Calculated properties

crystal	case	method	remark	XPS chemical shift of Zr 3d5/2 from the substrate component [eV]
hydroxylated monoclinic ZrO2(-111) surface (4.5 bridging OH/nm²)	surface Zr atom (bonded to 6 O, and to N of the adsorbate; 1.3 Å below the adsorbate-free surface's top heavy atom) beside intact adsorbed benzotriazole, coverage 0.75 per nm²	PBEsol ΔSCF on r2SCAN+rVV10 geometries	its lab check passed, but had no case like this; at best metastable, as a reacted form is lower; a bond of the surface opens; less sure for a transition metal in a compound	0.21